{"compound": "polar orthorhombic (Pca21) Hf0.5Zr0.5O2 with Tb on 18.8% of the cation sites and compensating vacancies on 4.69% of the O sites", "system": "stress-free, one quasi-random Hf13Zr13Tb6O61 cell, single domain, axis 1 the long one and 3 along the polarization as counted from fluorite", "method": "r²SCAN", "remark": "not checked against measurements; the polar phase is strongly distorted; a more distorted form of the stress-free polar phase is lower", "C11 [GPa]": 314, "C22 [GPa]": 371, "C33 [GPa]": 364, "C23 [GPa]": 130, "C13 [GPa]": 103, "C12 [GPa]": 130}
{"compound": "HfO2", "space_group": "Pca21", "system": "Ta on Hf's site next to Y on Hf's site, charge +1, spin 1/2, about C1 symmetry, nucleus: O with 3 Hf at 2.09 to 2.17 Å and 1 Y at 3.04 Å, 2.7 Å from the atom with the most spin", "method": "r2SCAN on HSE06 geometries", "remark": "the electron may be partly the host's own", "¹⁷O quadrupole coupling constant [MHz]": 0.93, "spin density integrated over the atom's Voronoi cell [electrons]": 0.065}
{"compound": "wurtzite GaN", "space_group": "P63mc", "system": "In on Ga's site next to Zn on Ga's site, charge -1, atom: N with 2 Ga at 1.89 Å, 1 Zn at 2.00 Å and 1 In at 2.08 Å, 2.0 Å from the defect", "method": "HSE06 ΔSCF on r2SCAN geometries", "remark": "such values missed their lab check", "N 1s binding energy shift with respect to the pristine bulk [eV]": -1.05}
{"compound": "alpha-quartz SiO2", "space_group": "P3221", "system": "S on O's site next to Zr on Si's site, charge +1, spin 1/2, about C1 symmetry, nucleus: O with 2 Si at 1.60 to 1.62 Å, 3.05 Å from the atom with the most spin, the higher in isotropic coupling's size of 2 such", "method": "PBEsol on HSE06 geometries", "isotropic ¹⁷O HFCC [MHz]": -0.86, "anisotropic ¹⁷O hyperfine coupling constant b (A∥ = a + 2b) [MHz]": -5.50, "¹⁷O quadrupole coupling constant [MHz]": -4.96, "spin density integrated over the atom's Voronoi cell [electrons]": 0.033}
{"compound": "Ta2AlC", "space_group": "P6_3/mmc, no. 194", "system": "N at a vacancy trap on the C sublattice", "method": "PBEsol on rescaled r2SCAN geometries", "remark": "not checked against measurements", "log10 of the vacancy concentration per host atom required to trap 50% of the N at 100 °C": -18.9, "log10 of the vacancy concentration per host atom required to trap 50% of the N at 400 °C": -10.8, "log10 of the vacancy concentration per host atom required to trap 50% of the N at 800 °C": -7.0}
{"compound": "Mo3Al", "space_group": "Pm-3n", "system": "Sb on Al's site", "method": "RPBE on r2SCAN geometries", "remark": "not checked against measurements", "defect formation energy of dissolved Sb, chemical potentials fixed by bulk Sb and bulk Al [eV]": 1.27}
{"compound": "intermediate in the aqueous cleavage of the Si-C bond of SiF3-CH2OH (a cluster model of a low-k film, as made or after a plasma) by acid hydrolysis with H3O⁺", "system": "3 further explicit waters, etchant at 1 mol/L, associative path; at this point: adduct", "method": "B3LYP-D4/C-PCM", "Si–C distance to the leaving group [Å]": 1.891, "new Si–O bond length [Å]": 1.696, "angle of the new bond relative to the bond to the leaving group [degrees]": 123}
{"compound": "diamond cubic Si", "space_group": "Fd-3m, no. 227", "system": "complex formed by substitutional Ge and the Si self-interstitial, net magnetization 1 μB (q = +1), 0 μB (q = 0), metastable geometry for q = +1", "method": "DD-r2SCAN", "remark": "it has rearranged away from the named sites; one charge is never the lowest (negative U); such values missed their lab check", "Franck–Condon energy EFC in final charge state +1, from the ground-state geometry of initial charge state 0 [eV]": 0.26, "Franck–Condon energy EFC in final charge state 0, from the ground-state geometry of initial charge state +1 [eV]": 0.32}